Calculated properties

| Formula | Symmetry | System | Functional | Remark | Result |
|---|---|---|---|---|---|
| KNaGeO3 | Pna2_1 | (100) surface plane, Na (out of KNaGeO) termination above O, KGeO (out of KNaGeO), O, O and KNaGeO | r²SCAN | - | occupied surface-state energy referenced to the valence band top 0.44 eV; onset of empty surface states below the bulk CB edge 0.20 eV; tensile surface stress τ averaged over in-plane directions 0.3 N/m |
| Li2CN2 | I4/mmm | Cd on Li's site, in the growth that favours it most | r2SCAN with HSE06 band edges | - | energy of formation for net charge +1 with the electron chemical potential at the VBM 0.24 eV; energy of formation for net charge 0 with the electron chemical potential at the VBM 3.54 eV; energy of formation for net charge -1 with the electron chemical potential at the VBM 6.39 eV |
| tetragonal Mo5Si3 | I4/mcm | dilute Mg solute | r²SCAN | it replaces Mo | solution energy at the solubility limit 0.66 eV; volume difference relative to the pure host 2.3 Å³ per solute atom |
| ZrSe2I2 | C2/m | - | r2SCAN+rVV10 | - | monolayer electron affinity 4.43 eV; layer thickness between outermost atomic planes 4.29 Å; interlayer spacing in the crystal 7.01 Å; closest atomic contact between neighboring layers 3.91 Å |
| BaY2Te4 | Pnma | N on Te's site, site 4c at 0.09 0.25 0.58, in the growth that favours it most | r2SCAN+rVV10 with HSE06 band edges | - | defect formation energy with E_F halfway between the VBM and CBM 1.47 eV |
| ErZrSb | I4/mmm | (110) surface plane, half a layer of Zr termination above ErSb | r²SCAN | - | tensile surface stress τ averaged over in-plane directions 1.1 N/m |
| AlSiSe3 | P-31m | (10-12) surface plane, half a layer of Se termination above half a layer of Se, AlSi, half a layer of Se and 2 Se | r2SCAN+rVV10 | - | surface formation energy 0.35 J/m² |
| CaAl2Te4 | P4/nbm | lanthanum on the calcium site (La_Ca), growth conditions giving the lowest defect formation energy | r2SCAN+rVV10 with HSE06 band edges | further charges may be stable | energy of formation for net charge +1 with the electron chemical potential at the VBM -1.22 eV; energy of formation for net charge 0 with the electron chemical potential at the VBM 0.73 eV |
| L10 CoNi | P4/mmm | (001) surface plane, Co termination above Ni and, on the other side, Ni termination above Co | r²SCAN | - | mean E_surf 2.66 J/m²; half the trace of the mean surface stress tensor (tensile positive) 0.4 N/m |
| Ca4Al2Si2O11 | C2 | (20-1) surface plane, half a layer of Ca termination above O, from the bulk band edges | r²SCAN | - | E_vac − E_VBM 5.62 eV |
| Hg2Cd3SeS4 | I-4m2 | sulfur monovacancy (V_S), 4f (0, 0.5, 0.65), growth limit minimizing the defect's ΔH_f | r2SCAN+rVV10 with HSE06 band edges | further charges may be stable | defect formation energy with E_F halfway between the VBM and CBM 1.16 eV |
| Ta2GaC | R3m | - | r²SCAN | - | shortest Ta–C bond length 2.17 Å; shortest Ta–Ga bond length 2.80 Å |
| ZrSi2 (zirconium disilicide) | Fddd | (010) surface plane, Si termination above Zr | r²SCAN | - | surface relaxation Δz of the outer Si atoms (relative to the slab center, outward positive) -0.32 Å |
| olivine-type Mg2SiSe4 | - | nitrogen on the selenium site (N_Se), 4c site at fractional coordinates (0.07, 0.25, 0.74), growth optimized for forming this defect | r2SCAN with HSE06 band edges | further charges may be stable | defect formation energy with E_F halfway between the VBM and CBM 1.85 eV |
| Ca4(CN2)N2 | Pnma | Ca vacancy, site 4c at 0.38 0.25 0.88 | r2SCAN with HSE06 band edges | - | no. of unpaired electrons for defect charge -1 1; no. of unpaired electrons for defect charge -2 0.00 |
| Mn3GeC | Pm-3m | (110) surface plane, half a layer of Mn termination above MnGeC | r²SCAN | - | surface formation energy 1.55 J/m² |
| RbB5O6(OH)4·2H2O | Aea2 | (100) surface plane, H termination above O, O (out of O2H), OH (out of O2H), B, B and O | r2SCAN+rVV10 | - | occupied surface-state energy referenced to the valence band top 0.14 eV; tensile surface stress τ averaged over in-plane directions 0.0 N/m |
| Ba2BiIrO6 | P-1 | - | r²SCAN | - | energy above the hull (EAH) 20 meV atom⁻¹; cohesive energy per atom 4.96 eV per atom; crystallographic density D_x 8.39 g/cm³; E_form (SOC) -1.872 eV per atom |
| Sr2CoZnN | P4/mmm | (001) surface plane, half a layer of CoZn termination above Sr2N | r²SCAN | - | surface relaxation Δz of the outer Co atoms (relative to the slab center, outward positive) -0.14 Å; surface relaxation Δz of the outer Zn atoms (relative to the slab center, outward positive) 0.40 Å |
| thortveitite-type scandium digermanate | - | (111) surface plane, O termination above O and Sc, from the bulk band edges | HSE | - | CBM depth below vacuum 1.86 eV |
| BaAl4 | I4/mmm | (101) surface plane, half a layer of Ba termination above Al | r²SCAN | - | surface formation energy 0.89 J/m² |
| Ag2HgSnTe2S2 | C2 | Al on Sn's site | r2SCAN+rVV10 with HSE06 band edges | - | acceptor ionization energy (0/1−) 0.12 eV; (0/1−) acceptor level below the conduction band 0.53 eV |
| LaPS4 | I4_1/acd | chlorine on the sulfur site (Cl_S), 32g site at (0.1, 0.11, 0.0) | r2SCAN+rVV10 with HSE06 band edges | - | zero-phonon line for hole capture in charge state 0 1.95 eV; relaxation energy for hole capture in charge state 0 1.17 eV; mean phonon energy of the q → q + 1 hole-capture transition with q = 0 22 meV; lower bound on the electron–phonon coupling strength (Huang–Rhys S) for hole capture at defect charge 0 53.6; classical barrier for nonradiative hole capture in charge state 0 0.13 eV; free-to-bound emission peak (radiative hole capture, initial q = 0) 0.78 eV |
| MgZn2Se3 | Cc | Fe on Mg's site, in the growth that favours it most | r2SCAN with HSE06 band edges | - | energy of formation for net charge +1 with the electron chemical potential at the VBM -0.63 eV; energy of formation for net charge 0 with the electron chemical potential at the VBM 0.33 eV; energy of formation for net charge -1 with the electron chemical potential at the VBM 3.00 eV |